Computed values

Crystal & Space group & Functional & Calculated DD-RSH-CAM direct–fundamental gap difference E$_{g}$,dir − E$_{g}$ [eV] \\
\hline
defect stannite ZnGa$_{2}$Se$_{4}$ & - & DD-RSH-CAM with spin-orbit coupling & 0.00 \\
rhombohedral Ag$_{3}$AsSe$_{3}$ & R3c, rhombohedral & DD-RSH-CAM with spin-orbit coupling & 0.50 \\